Computed values

Compound	Symmetry	System	Theory	Remark	Energy of adsorption per hydrogen atom from 1/2 H2, negative when bound, neglecting zero-point vibrations [eV]
TiSi2	Fddd, No. 70	free-standing (010) slab, 1.24 nm thick,, with a the shortest axis and c the longest, 18 atomic layers, both faces Si-terminated and cut 0.72 Å above the next Ti layer, with 4.9 H atoms/nm² adsorbed in an ordered layer on the top face	r2SCAN meta-GGA	not checked against measurements	-0.40